Task: estimate the PBEsol result for randomly distributed F_Ir substitutional defects in Ir-Al compound IrAl [No. 221] (11.8 defects per 100 lattice sites, i.e. 24% of the Ir sublattice) (remark: the lattice partly rebuilt itself on relaxing; not fully relaxed).
Answer: RMS atomic displacement from lattice sites 0.46 Å and largest principal strain against the perfect crystal at equal volume, in any cell, uncertain by up to 2 points 1.0 %

Q: What does PBEsol give for randomly distributed Mg_Al substitutional defects in rhodium aluminide [No. 221] (6.1 defects per 100 lattice sites, i.e. 12% of the Al sublattice)?
A: The RMS atomic displacement from lattice sites is 0.04 Å and the largest principal strain against the perfect crystal at equal volume, in any cell, uncertain by up to 2 points is 0.1 %.

Q: What does PBEsol give for randomly distributed Ar_Ta substitutional defects in elemental tantalum [No. 229] (concentration of 6.0 per 100 host sites) (remark: many defects may have changed form on relaxing)?
A: The RMS atomic displacement from lattice sites is 0.21 Å and the largest principal strain against the perfect crystal at equal volume, in any cell, uncertain by up to 2 points is 0.4 %.

Task: estimate the PBEsol result for randomly placed Mg atoms on Si sites in NiSi [Pnma] (6.2 per 100 lattice sites, or 12% of the Si sites) (remark: a cell changed shape, which a film might not allow).
Answer: RMS atomic displacement from lattice sites 0.17 Å and largest principal strain against the perfect crystal at equal volume, in any cell, uncertain by up to 2 points 4.0 %